crystal	space group	theory	colour CIELAB (L*)	colour CIELAB (a*)	colour CIELAB (b*)	colour CIELAB (C*)
ScRh6GeP3	P-6	r²SCAN	77	-1	3	3
Zr5BN4	I4/m	r²SCAN	64	9	7	11